Formula  Theory  Remark  Result
rhombohedral scandium chloride (0001)/cubic calcium fluoride (111) stack  r²SCAN+rVV10  -  work of separation 0.25 J/m2; shortest nearest-neighbor distance across the interface 3.24 Å; dipole-induced potential shift at the interface -0.16 eV
tetragonal Cr5B3(101)/monoclinic hafnium triselenide (001) stack  r²SCAN+rVV10  this method failed a lab check: work of separation  work of separation 2.24 J/m2
cubic nickel(111)/hexagonal thallium indium disulfide (0001) stack  r²SCAN+rVV10  this method failed a lab check: work of separation  work of separation 0.83 J/m2
orthorhombic Nb2B3(010)/orthorhombic copper selenophosphate (110) stack  r²SCAN+rVV10  this method failed a lab check: work of separation  work of separation 2.63 J/m2
tetragonal sodium octafluoroprotactinate(V) (001)/orthorhombic molybdenum trioxide (100) stack  r²SCAN+rVV10  -  work of separation 0.16 J/m2; shortest nearest-neighbor distance across the interface 2.63 Å; dipole-induced potential shift at the interface -0.35 eV
Pmmn Ag3Sn(001) on P42/mnm NiF2(100)  r²SCAN+rVV10  this method failed a lab check: work of separation  work of separation 0.44 J/m2
gold(111) deposited on vanadium nitride (001)  r²SCAN+rVV10  -  work of separation 1.48 J/m2; work of adhesion Wad (at most 2γ_metal) 1.48 J/m2; Young–Dupré contact angle 78 deg; interfacial spacing d 2.49 Å
cubic NbIr3(110)/orthorhombic gallium(001) stack  r²SCAN+rVV10  -  work of separation 4.26 J/m2; shortest nearest-neighbor distance across the interface 2.45 Å; contact potential difference Φ(film) − Φ(substrate) 0.44 eV
CuAu(101) deposited on molybdenum monoboride (112)  r²SCAN+rVV10  -  work of separation 3.06 J/m2; work of adhesion Wad (at most 2γ_metal) 2.81 J/m2; Young–Dupré contact angle 0 deg; interfacial spacing d 1.83 Å
R-3m Bi3Se4(0001) on F-43m CdS(111)A  r²SCAN+rVV10  this method failed a lab check: work of separation  work of separation 0.61 J/m2
tetragonal niobium arsenide (103)/orthorhombic Ru2Si(001) stack  r²SCAN+rVV10  -  work of separation 2.87 J/m2; shortest nearest-neighbor distance across the interface 2.40 Å; contact potential difference Φ(film) − Φ(substrate) 0.23 eV
cubic palladium diarsenide (100)/tetragonal digallium pentatelluride (121) stack  r²SCAN+rVV10  this method failed a lab check: work of separation  work of separation 0.77 J/m2
titanium nitride (001) deposited on strontium fluoride (111)  r²SCAN+rVV10  this method failed a lab check: a work of adhesion's change between two substrates  work of separation 0.48 J/m2; work of adhesion Wad (at most 2γ_metal) 0.48 J/m2; Young–Dupré contact angle 137 deg
orthorhombic aluminum titanate (011)/cubic lead selenide (111) stack  r²SCAN+rVV10  -  work of separation 0.26 J/m2; shortest nearest-neighbor distance across the interface 2.81 Å; dipole-induced potential shift at the interface 0.14 eV
orthorhombic calcium orthostannate (010)/cubic cadmium sulfide (110) stack  r²SCAN+rVV10  -  work of separation 1.47 J/m2; shortest nearest-neighbor distance across the interface 2.22 Å; dipole-induced potential shift at the interface -2.36 eV
cubic magnesium oxide (100)/hexagonal InGaO3(11-20) stack  r²SCAN+rVV10  -  work of separation 1.07 J/m2; shortest nearest-neighbor distance across the interface 2.19 Å; dipole-induced potential shift at the interface -0.70 eV